{"compound": "P(OEt)3 adsorbed on α-cristobalite SiO2(101) with 4.9 single silanols per nm²", "system": "coverage 0.61 per nm², intact", "method": "HSE06-D3//r2SCAN+rVV10", "remark": "the same calculation in r2SCAN+rVV10 missed its lab check", "adsorption energy E_ads (negative = exothermic) [eV]": -1.08}